{"compound": "CaIrSn", "space_group": "P4/nmm, #129", "method": "r2SCAN", "mean Bader charge (Ca) [e]": 1.36, "mean Bader charge (Ir) [e]": -1.15, "mean Bader charge (Sn) [e]": -0.21}
{"compound": "La6PSe5", "space_group": "C2/m, #12", "method": "r2SCAN+rVV10", "elastic constant (C46) [GPa]": 28.0}
{"compound": "La6NiIr3", "space_group": "P21/m", "method": "r2SCAN", "resistivity times mean free path along worst axis [×10⁻¹⁶ Ω m²]": 39.4}
{"compound": "La2ZnNiO6", "space_group": "C2/m, #12", "method": "r2SCAN+U shifted to the HSE06 gap", "refractive index at long wavelengths": 2.64, "electronic permittivity": 6.99, "refractive index at 589 nm": 3.00, "birefringence at long wavelengths": 0.059, "birefringence at 589 nm": 0.088, "onset of direct absorption at 1 per μm [eV]": 2.74}
{"compound": "Ba5Nb4O15", "space_group": "P-3m1", "method": "GW (G₀W₀@r2SCAN)", "computed band gap [eV]": 4.50, "experiment": "band gap 3.85 eV (layered perovskite)"}
{"compound": "hexagonal beta-copper(I) thiocyanate", "method": "r2SCAN", "electron mass (in the ab plane) [m_e]": 2.6, "electron mass (along c) [m_e]": 0.37}
{"compound": "Pu3TeCl7", "space_group": "P3m1, #156", "method": "r2SCAN+rVV10", "electron effective mass [m_e]": 30.00}
{"compound": "Cu3Au3Zn", "space_group": "P63/m", "method": "r2SCAN", "nearest neighbours (Cu–Cu) [Å]": 2.55, "nearest neighbours (Cu–Au) [Å]": 2.62, "nearest neighbours (Au–Zn) [Å]": 2.76}
{"compound": "NOClF4", "space_group": "I4cm, #108", "method": "r2SCAN+rVV10", "hole mass (in the ab plane) [m_e]": 7.5, "hole mass (along c) [m_e]": 22}
{"compound": "CaIn2As2", "space_group": "P63/mmc", "method": "r2SCAN+rVV10", "mean Bader basin volume (Ca) [Å³]": 14.2, "mean Bader basin volume (In) [Å³]": 26.0, "mean Bader basin volume (As) [Å³]": 33.0}
{"compound": "Pd4Cu3Bi", "space_group": "P4/mmm", "method": "HSE06", "computed band gap with spin-orbit coupling [eV]": 0.00}
{"compound": "CaLa2Mg5", "space_group": "I4/mmm", "method": "r2SCAN", "magnetisation [T]": 0.019, "spin polarisation at Fermi level [%]": 7}
{"compound": "LiNbO3-type PbZnO3", "space_group": "R3c, #161", "method": "r2SCAN", "bulk over shear modulus": 2.59, "longitudinal sound speed [km/s]": 5.09, "transverse sound speed [km/s]": 2.57, "mean sound speed [km/s]": 2.88, "Debye temperature [K]": 373, "minimum lattice thermal conductivity [W/(m K)]": 1.1}
{"compound": "Ra2GdCu2CoO7", "space_group": "Pmmm, #47", "system": "Gd-155 Moessbauer spectrometry", "method": "r2SCAN", "isomer shift against a source in SmPd3 (Gd) [mm/s]": 0.55, "quadrupole coupling (Gd) [mm/s]": -1.93, "field gradient Vzz (Gd) [×10²¹ V/m²]": -4.38, "field gradient's asymmetry (Gd)": 0.32}
{"compound": "CsLuNb6Cl18", "space_group": "P-31c, #163", "method": "r2SCAN", "quadrupole coupling size (Lu) [MHz]": 182, "highest NQR line (Lu) [MHz]": 38.9, "field gradient Vzz (Nb) [×10²¹ V/m²]": -3.61, "field gradient's asymmetry (Nb)": 0.11, "quadrupole coupling size (Nb) [MHz]": 27.9, "highest NQR line (Nb) [MHz]": 4.65}
{"compound": "C23H27BrO4", "space_group": "P1, #1", "method": "r2SCAN+rVV10", "mean Bader charge (C) [e]": 0.17, "mean Bader charge (H) [e]": 0.03, "mean Bader charge (O) [e]": -1.19, "mean Bader charge (Br) [e]": -0.08}
{"compound": "C6H18Cl2CoN18O4", "space_group": "P1, #1", "method": "r2SCAN+rVV10 shifted to the HSE06 gap", "refractive index at long wavelengths": 1.66, "electronic permittivity": 2.76, "refractive index at 589 nm": 1.68, "birefringence at long wavelengths": 0.056, "birefringence at 589 nm": 0.059, "Abbe number": 60}
{"compound": "eta-W3Mn3C", "method": "r2SCAN", "elastic constant (C11) [GPa]": 410, "elastic constant (C12) [GPa]": 104, "elastic constant (C44) [GPa]": 137}
{"compound": "SrCuBiSb", "space_group": "P4/nmm, #129", "method": "r2SCAN+rVV10", "volume [Å³/atom]": 26.9}
{"compound": "Y4Sc5", "space_group": "Fmmm, #69", "method": "r2SCAN", "magnetic moment [μB/atom]": 0.00}
{"compound": "Y6Te3Se2S", "space_group": "C2/m, #12", "method": "r2SCAN+rVV10", "unscreened plasma energy of free electrons [eV]": 2.61, "least unscreened plasma energy over polarisations [eV]": 1.36, "lowest plasmon [eV]": 16.51, "plasmonic quality −ε1/ε2 at 633 nm": 0.38, "sunlight absorbed by an opaque piece [%]": 50, "daylight through a 10 nm film [%]": 51}
{"compound": "MgRhIn5", "space_group": "P4/mmm", "method": "r2SCAN", "states at the Fermi level [per eV per atom]": 0.38}
{"compound": "CuGa3Cr8Se16", "space_group": "P-4m2, #115", "method": "r2SCAN", "formation energy [eV/atom]": -0.78}
{"compound": "Y5BiTe4", "space_group": "Immm", "method": "r2SCAN+rVV10", "absorption of a small sphere in water (400 to 700 nm) [μm²/μm³]": 16, "absorption of a small sphere in water (700 to 1350 nm) [μm²/μm³]": 23}
{"compound": "Mg2Ir3Sn", "space_group": "Cmmm, #65", "method": "r2SCAN", "electrons per atom (filled shells, Ir 5d)": 8.4, "band centre from the Fermi level (filled shells, Ir 5d) [eV]": -2.57, "electrons per atom (filled shells, Sn 5s)": 1.3, "band centre from the Fermi level (filled shells, Sn 5s) [eV]": -9.00, "electrons per atom (filled shells, Sn 5p)": 2.8, "band centre from the Fermi level (filled shells, Sn 5p) [eV]": -4.78}
{"compound": "Mn2ZnIn", "space_group": "P4/mmm", "method": "r2SCAN", "field gradient Vzz (Mn) [×10²¹ V/m²]": 2.40, "field gradient's asymmetry (Mn)": 0.08, "quadrupole coupling size (Mn) [MHz]": 19.1, "highest NQR line (Mn) [MHz]": 5.73, "field gradient Vzz (Zn) [×10²¹ V/m²]": -3.36, "field gradient's asymmetry (Zn)": 0.00}
{"compound": "Sc6P2Te3Se", "space_group": "C2/m", "method": "r2SCAN", "interband ε2 (0.5 eV)": 54, "interband ε2 (0.75 eV)": 14, "interband ε2 (1 eV)": 6.6, "interband ε2 (1.25 eV)": 5.9, "interband ε2 (1.5 eV)": 9.1, "interband ε2 (2 eV)": 7.7}
{"compound": "Tl2AgMnCl6", "space_group": "I4/m, #87", "method": "r2SCAN+U+rVV10", "states at Fermi level with spin-orbit coupling [per eV per atom]": 0.12}
{"compound": "SrTaSbO6", "space_group": "P-31c", "method": "r2SCAN", "distance to the next valence band [eV]": 0.00}
{"compound": "TlCuTe", "space_group": "P-6m2, #187", "method": "r2SCAN+rVV10", "states at Fermi level with spin-orbit coupling [per eV per atom]": 0.14}
{"compound": "Ba2Rh2In", "space_group": "C2/c, #15", "method": "r2SCAN", "elastic constant (C11) [GPa]": 83.2, "elastic constant (C12) [GPa]": 37.3, "elastic constant (C13) [GPa]": 49.9, "elastic constant (C22) [GPa]": 65.2, "elastic constant (C23) [GPa]": 42.1, "elastic constant (C33) [GPa]": 89.4}
{"compound": "Ba5Co5O13F", "space_group": "Cc, #9", "method": "r2SCAN+U", "hole mass (along b) [m_e]": 9.4, "hole mass (along a) [m_e]": 20}